Calculated properties

r2SCAN+D3(BJ) gives RbSc$_2$Cl$_7$ (Cmmm) (-1.5% biaxial strain in the (001) plane) a V/N of 25.4 Å³ per atom.
MS1 predicts that MgBeZn$_2$Te$_4$ (P3m1) has a calculated E$_g$ (direct) of 1.997 eV.
r²SCAN gives RhPb$_2$ (Fm$\bar{3}$m) a minimum optical phonon frequency ω$_{min}$ at the Γ point (imaginary modes negative) of 98.52 cm⁻¹.
LDA gives Ag2SiSn (P4/mmm) a density of states N(E) averaged over approximately E$_F$ ± 0.2 eV of 0.348 states/eV per atom.
PBEsol gives Cd4BeTe5 (R3m) (-1% uniaxial strain along [0001]) a calculated E$_{gap}$ of 0.93 eV.
HSE06 gives vacancy-ordered double perovskite Rb$_2$HfCl$_6$ a V/N of 30.7 Å³ per atom.
r²SCAN gives La$_3$Bi$_2$Se (Immm) a minimum optical phonon frequency ω$_{min}$ at the Γ point (imaginary modes negative) of 53.21 cm⁻¹.
HSE06 gives Ti$_2$GaGe$_3$ (Amm2) a minimum optical phonon frequency ω$_{min}$ at the Γ point (imaginary modes negative) of 105.3 cm⁻¹.
r²SCAN predicts that BaCu2 (Cmmm) has a V/N of 24.6 Å³ per atom.
PET-OMAD-S (machine-learned potential) predicts that Ga$_2$AlP$_2$N (Cm) has a compression modulus of 101 GPa.
PBEsol predicts that Pb$_4$SnSe$_2$Te$_3$ (R3m) (remark: without LO-TO splitting) has an ω$_{max}$(Γ) of 139 cm⁻¹.
PET-OMAD-S (machine-learned potential) predicts that Mg2AuCu (P4/mmm) has a heat of formation of -0.33 eV/atom.
PET-OMat-S (machine-learned potential) predicts that HfPd2Ni (I4/mmm) has a compression modulus of 173 GPa.
PBEsol gives Al$_3$BN$_2$P$_2$ (P$\bar{4}$m2) a minimum optical phonon frequency ω$_{min}$ at the Γ point (imaginary modes negative) of 156.7 cm⁻¹.
PBEsol predicts that In$_2$SnS (I$\bar{4}$2d) (-1.5% biaxial strain in the (001) plane) has a minimum optical phonon frequency ω$_{min}$ at the Γ point (imaginary modes negative) of 35.47 cm⁻¹.
GAM predicts that NaSr$_2$InI$_4$Br$_2$ (P1) (remark: doubtful: it includes the strain energy of another functional's geometry) has a heat of formation of -1.48 eV/atom.
MACE-MPA-0 (machine-learned potential) gives TiGaAl (P4/nmm) a V/N of 15.9 Å³ per atom.
PBEsol gives SrB2O4 (Cccm) a conduction-band effective mass of 0.84 mₑ.
rVV10 gives ordered Ta$_{0.5}$Nb$_{0.5}$OBr$_2$I (Cm) (+1.6% uniaxial strain along [001], other dimensions held) a calculated E$_{gap}$ of 0.88 eV.
PBEsol gives Zn$_3$MoO$_6$ (R3) (-1% biaxial strain in the (0001) plane) a V/N of 10.6 Å³ per atom.
PBEsol predicts that CuCd$_2$GaTe$_4$ (I$\bar{4}$) has a compression modulus of 48 GPa.
SCAN gives VFe$_3$ (Pm$\bar{3}$m) (remark: doubtful) a density of states N(E) averaged over approximately E$_F$ ± 0.2 eV of 0.948 states/eV per atom, a mean Fermi velocity ⟨v$_F$⟩ of 2.288 10⁵ m/s, a spin polarisation in the vicinity of the Fermi level of -93.27 % and a maximum local spin moment of 2.324 μ_B.
SCAN0 gives cobaltite (CoAsS) a calculated E$_{gap}$ of 2.81 eV. In experiments on it, the band gap is 0.6 eV (cobaltite, 298 K).
r2SCAN+D4 predicts that BaAlGaO$_4$ (Cc) has a static dielectric constant ε$_0$ of 10.3.